Simulation summary

| Formula | Symmetry | Case | Functional | Remark | Result |
|---|---|---|---|---|---|
| LaNbMnGe2 | I-4m2 | - | DFT-r2SCAN | doubtful: it includes the strain energy of another functional's geometry | enthalpy of formation -0.58 eV/atom |
| (100) MoTa₄ surface | I4/m | 14.6 Å thick film | DFT-r2SCAN | - | electronic DOS in a window of about ±0.2 eV centered on the Fermi energy 0.943 states/eV per atom |
| ZrY₂Sb₃ | I4/mmm | point defect Pb_Sb (next to 2 Y and 4 Zr), on 1 of 15 sublattice sites | DFT-r2SCAN | - | substitution energy E_sub 0.90 eV |
| L12 TaIr3 | Pm-3m | W substituting for Ta, 1 in 8 | TM | doubtful: it includes the strain energy of another functional's geometry | substitution energy E_sub 1.52 eV |
| NaAgTa2N4 | I-4 | - | vdW-DF3-opt1 | - | harmonic mean of the directional hole effective masses 1.119 m_0; mixing energy relative to NaTaN₂ and AgTaN₂ in the I-42d structure -0.367 meV atom⁻¹ |
| SrNi2V2O8 | R-3 | F substituting for O (4-fold site), 1 in 32 | DFT-HSE06 | doubtful | computed widest band gap in the vicinity of the Fermi level 2.354 eV; computed gap between the highest occupied and lowest unoccupied levels 2.354 eV; net spin magnetic moment per cell 1 μ_B; largest atomic spin magnetic moment 1.698 μ_B |
| Y₄SeS₂ | R-3m | - | DFT-PBEsol | - | atomic volume 23.2 Å3/atom |
| (010) Mo₄W₂Ta surface | Cm | 6.3 Å thick film | DFT-r2SCAN | - | workfunction 4.06 eV |